Calculated properties

1. WV3Se8, neutral point defect Va_{V} (site 3 of 3) in a sheet, 36 atoms per supercell: r2SCAN density of states within about 0.4 eV of the Fermi level 0.386 states/eV per atom, spin polarisation near the Fermi level -18.55 %, net spin moment of the cell 5.372 μB, largest spin moment on one atom 1.042 μB